First-principles data

Formula; Case; Functional; Product-state bond length of the newly formed H–Ge bond [Å]
otherwise clean germanium(001)-2×1, strained by −1.5% in-plane; "reaction GeH3* → GeH2* + H* (decomposition of an adsorbed fragment; the group's H moves to a surface Ge atom that is three or more bonds from its site) at the two atoms of one dimer (Ge-GeH3 and Ge-H), 2.48 nm² supercell"; r²SCAN+rVV10; 1.55